Calculated properties

PBEsol0+SOC predicts that AgPb2Br5 (C2/c) (pressure: 1 GPa) has a computed min. direct gap of 3.059 eV.
LDA predicts that TaSi5C6 (P3m1) has a ΔH_f of -0.1 eV atom⁻¹.
PBEsol gives Ti5Rh3 (Im-3m) an isotropic Poisson ratio (VRH) of 0.371, a longitudinal sound velocity v_l (polycrystalline) of 5.723 km s⁻¹, a shear sound speed (polycrystalline) of 2.589 km s⁻¹ and a Debye temperature (elastic) of 355.6 K.
r2SCAN predicts that SnGeSi4 (Imm2) has a longitudinal sound velocity v_l (polycrystalline) of 6.478 km s⁻¹, a shear sound speed (polycrystalline) of 3.899 km s⁻¹ and a Debye temperature (elastic) of 453.3 K.
MACE-MPA-0 (machine-learned potential) gives RbCd2BO3BrCl (R3) a wavenumber of the lowest-lying optical phonon at the Brillouin zone centre (negative if imaginary) of 13.02 cm^-1.
HSE06 gives In2SnPb (F222) a D(E) averaged from about 0.4 eV below to about 0.4 eV above E_F of 0.445 states/eV per atom and an E_mix (ref. InSn and InPb, both I41/amd) of 4.460 meV atom⁻¹.
PET-OMAD-S (machine-learned potential) gives BaCaZn2Ag2 (P-3m1) a V/N of 24 Å3/atom.
PBEsol predicts that Zr4Al3 (P6/mmm) has a phonon-limited in-plane resistivity ρ_ab at 300 K of 34.21 μΩ·cm, a phonon-limited electrical resistivity ρ_c at 300 K of 16.86 μΩ·cm, an EPC constant λ of 0.356 and an electron mean free path λ (300 K) of 6.460 nm. In the lab, Zr4Al3 (P6/mmm) shows a resistivity of 105.6 μΩ cm (293 K).
r2SCAN gives Hg3PbSe4 (P-43m) a D_calc of 7.298 g/cm3, an average distance from each atom to its closest neighbor of 2.725 angstrom, a cell parameter a of 6.349 angstrom, an average distance from Hg to its 4 nearest neighbors of 2.698 angstrom and an average distance from Pb to its 4 nearest neighbors of 2.917 angstrom.
PBEsol predicts that Mg2Zn2S3Se (P3m1) (-1% uniaxial strain parallel to [11-20]) has a wavenumber of the lowest-lying optical phonon at the Brillouin zone centre (negative if imaginary) of 38.94 cm^-1, an average high-frequency dielectric constant of 5.321 and a n_avg (long-wavelength limit, mean over directions) of 2.307.
r²SCAN+D3(BJ)-ATM gives pyrochlore lutetium hafnate an average electron effective mass of 0.55 m0.
r2SCAN predicts that TlCdRhCl6 (P312) (-0.5% equibiaxial strain in (10-10)) has a V/N of 28 Å3/atom.
PBEsol predicts that Co2PdSn4 (R-3m) has a D(E) averaged from about 0.2 eV below to about 0.2 eV above E_F of 0.590 states/eV per atom.
PBEsol gives Si3Ge2Sn (I-4m2) (-1.2% uniaxial strain parallel to [001]) a strain-induced change in total energy of 0.980 meV atom⁻¹ and a uniaxial stress (tension positive) of -1.079 GPa.
PBEsol gives ordered HgS0.125Se0.875 (P3m1) (remark: without LO-TO splitting) a highest Γ-point phonon frequency of 246 cm^-1.
r²SCAN+D3(BJ)-ATM predicts that BeZnTeSe (Pmc2_1) (remark: doubtful: it includes the strain energy of another functional's geometry) has a ΔH_f of -0.6 eV atom⁻¹.